DFT results

formula & symmetry & system & theory & result & experiment \\
\hline
Cd4SSe2Te & Pmm2 & +2% uniaxial strain along [010] & HSE & computed direct gap Eg,dir 1.137 eV & - \\
niobium pentoxide & Pmm2 & +4.5% biaxial strain in the (001) plane & HSE06@PBE & computed band gap Eg 3.0 eV & Nb2O5 (phase not stated): band gap 3.4 eV (n-type) \\
TiTa & Cmmm & -1.5% uniaxial strain along [100] & MACE-MPA-0 (machine-learned potential) & volume per atom 17 A^3/atom & - \\
CuInW2O8 & P2 & - & GGA-PBE & minimum optical phonon frequency ω_min at the Γ point (imaginary modes negative) 75.07 cm^-1 & - \\